{"compound": "amorphous GaZnO_x (Ga/Zn = 1/2)", "system": "Zn atom (bonded to 4 O; 2.59 Å from the defect) at interstitial H (charge -1; as H on metal; nearest metals Zn at 1.7 Å, Zn at 1.7 Å, Zn at 2.6 Å, Ga at 2.7 Å and Zn at 2.7 Å)", "method": "LAK on r2SCAN geometries", "remark": "such values missed their lab check; a learned potential made the glass; usually not the lowest form at this charge; the sign means little, as η is near 1", "⁶⁷Zn quadrupole coupling constant (C_Q) [MHz]": -23.4}